dried amorphous SiO2, with strained, exposed Si and 1.4 free OH per nm², O atom (bonded to C and Hf; one of 2 alike) of intact adsorbed Hf(OMe)4, coverage 0.69 per nm² by HSE06 ΔSCF on r2SCAN+rVV10 geometries (remark: its lab check passed, but had no case like this; one small patch, and a learned potential made the glass; the surface is metastable, as it has a lower form; at best metastable, as a reacted form is lower) => core-level O 1s binding energy (from the vacuum level of the adsorbate-free surface, calibrated to one measured line) 537.94 eV, core-level O 1s binding-energy shift (relative to the substrate's own line) -0.22 eV